Task: estimate the optB88-vdW//rev-vdW-DF2 result for Al(CH3CH(CH2)CH3)(CH2CHCH2) adsorbed on Al/Rh-terminated RhAl(110) (remark: the same calculation in rev-vdW-DF2 missed its lab check).
Answer: formation energy (against Al(s), CH4(g) and H2(g)) 3.26 eV

Q: What does r2SCAN ΔSCF give for an O atom (of a hydroxyl; neighbours Ga at 1.87 Å (which has 4 O), Ga at 1.95 Å (5 O); H at 1.002 Å; 1.0 Å from the defect) at interstitial H (charge +1; as a hydroxyl; nearest metals Ga at 2.4 Å, Ga at 2.4 Å, Ga at 2.7 Å, Ga at 2.7 Å and Ga at 2.7 Å) in amorphous Ga2O3 (remark: a learned potential made the glass; without the cell's charged background, about 0.2 eV higher per unit of positive charge)?
A: The core-level O 1s binding-energy shift (relative to its element's mean in the defect-free film) is 1.01 eV.

Q: What does r2SCAN+rVV10//rev-vdW-DF2 give for SiH3SiH2SiH2 adsorbed on Si-terminated C54-TiSi2(111) (remark: the same calculation in rev-vdW-DF2 missed its lab check)?
A: The formation energy (against SiH4(g) and H2(g)) is -0.80 eV.

Task: estimate the DFT (r2SCAN) result for B on Ga's site next to a vacancy of Ga in zinc-blende GaAs (F-43m) (charge -3, Cs symmetry, local vibrational mode: the highest of 3).
Answer: share of the mode's kinetic energy (on the defect's B) 0.94, share of the mode's kinetic energy (on an As 2.14 Å from the defect's B) 0.04 and angle of the motion from a ⟨110⟩ direction (for the defect's B) 7 degrees

Q: What does hybrid DFT (HSE06) give for V_N near the interfaces of Si3N4 on polar-terminated GaN (6.0-Å depth in GaN relative to interface 2, (000-1) (N-polar) GaN face adjoining Si3N4, bonded to 4 Ga atoms) (remark: one site in one model; a metastable level; this method missed its lab check)?
A: The transition level above valence band of amorphous Si3N4 (+2/+1) is 0.06 eV and the transition level below conduction band of amorphous Si3N4 (+2/+1) is 4.39 eV.

Q: What does r2SCAN ΔSCF give for the hydrogen–chlorine complex (H_i–Cl_C) in 4H-SiC (4H polytype, charge +2, on the C site with 4 Si at 1.89 Å, atom: Cl with 4 Si at 2.25 to 2.49 Å, part of the defect) (remark: such values missed their lab check, which had only other elements)?
A: The core-level Cl 2p binding-energy shift (relative to Cl on C's site at charge +3) is -0.67 eV, the initial-state part of the Cl 2p shift (relative to Cl on C's site at charge +3) is -0.71 eV and the final-state (screening) part of the Cl 2p shift (relative to Cl on C's site at charge +3) is 0.04 eV.

Task: estimate the ωB97M(2) with measured sublimation enthalpies result for the reaction Ru(C6H6)(chd)(g) + 1/2 O2(g) → Ru(s) + 2 C6H6(g) + H2O(g) (chd: 1,3-cyclohexadiene) (remark: the same calculation in ωB97M-V missed its lab check).
Answer: reaction enthalpy at 298 K -2.94 eV

Task: estimate the LAK on r2SCAN geometries result for an O atom (bonded to 3 In and 1 Zn; 3.23 Å from the defect) at an O vacancy (charge 0; the missing O was bonded to 2 In and 1 Zn; nearest metals In at 1.6 Å, In at 1.9 Å, Zn at 3.4 Å, Zn at 3.4 Å and Zn at 3.5 Å) in low-density amorphous structure of InGaZnO4 at 5.53 grams per cubic centimetre (remark: such values missed their lab check; a learned potential made the glass).
Answer: quadrupole coupling C_Q of ¹⁷O -1.26 MHz

Q: What does r2SCAN + SOC give for tetragonal Ca5Pt3 (I4/mcm) (geometry optimized at the r²SCAN level)?
A: The mean Fermi velocity is 4.68 ×10⁵ m/s.

Task: estimate the rev-vdW-DF2//r2SCAN+rVV10 result for the reaction Hf(NMe2)4 → C8H23HfN4* + H* (by C-H scission; Hf(NMe2)4 = tetrakis(dimethylamido)hafnium) at a full inhibitor layer of 3-hexyne (bound by hexyne → C6H9* + ½ H2; 2.7 per nm²), less one molecule per cell, on bare Cu(111) surface (1.48 nm² supercell) (remark: not checked against measurements; an unconfirmed saddle; the inhibitors move aside, over an unknown barrier).
Answer: transition-state energy (relative to the separated reactants) 0.31 eV and activation barrier (from the adsorbed state) 1.06 eV

Task: estimate the DFT-PBEsol result for wurtzite AlN with Sr on 4.17% of the cation sites and Si on 4.17% of the cation sites (stress-free, one quasi-random Al44Sr2Si2N48 cell, single domain) (remark: not checked against measurements).
Answer: elastic constant C11 345 GPa, elastic constant C12 131 GPa, elastic constant C13 107 GPa, elastic constant C33 334 GPa and elastic constant C44 101 GPa

Q: What does CCSD(T)//PBE0-D3(BJ) give for the gas-phase reaction GeCl2(OiPr)2 → GeCl(OiPr)2 + Cl?
A: The bond dissociation enthalpy at 298 K is 394.9 kJ/mol.